Within DFT-r2SCAN, Sr2Ir4Ga3Sn (P-4m2) is found to have a states at the Fermi level per eV per atom of its element (Sr 4d) of 0.25, a states at the Fermi level per eV per atom of its element (Ir 5d) of 0.41, a states at the Fermi level per eV per atom of its element (Ga 4s) of 0.062, a states at the Fermi level per eV per atom of its element (Ga 4p) of 0.30, a states at the Fermi level per eV per atom of its element (Sn 5s) of 0.049 and a states at the Fermi level per eV per atom of its element (Sn 5p) of 0.35.

Within DFT-r2SCAN, Cu5Au2Si (I4/mmm) is found to have a states at the Fermi level per eV per atom of its element (Cu 3d) of 0.10, a states at the Fermi level per eV per atom of its element (Au 5d) of 0.090 and a states at the Fermi level per eV per atom of its element (Si 3p) of 0.48.

tetragonal Bi4 Pd3 Pt1 Sr2 (P-4m2) was studied in r2SCAN+rVV10, where its states at the Fermi level per eV per atom of its element (Sr 4d) equals 0.38, its states at the Fermi level per eV per atom of its element (Pd 4d) equals 0.27, its states at the Fermi level per eV per atom of its element (Pt 5d) equals 0.38, its states at the Fermi level per eV per atom of its element (Bi 6s) equals 0.048 and its states at the Fermi level per eV per atom of its element (Bi 6p) equals 0.50.

Within DFT-r2SCAN, trigonal Ag1 Cu1 F6 Sn1 (P-31c) is found to have a states at the Fermi level per eV per atom of its element (Ag 4d) of 0.005, a states at the Fermi level per eV per atom of its element (Cu 3d) of 2.40, a states at the Fermi level per eV per atom of its element (Sn 5s) of 0.015, a states at the Fermi level per eV per atom of its element (Sn 5p) of 0.009 and a states at the Fermi level per eV per atom of its element (F 2p) of 0.026.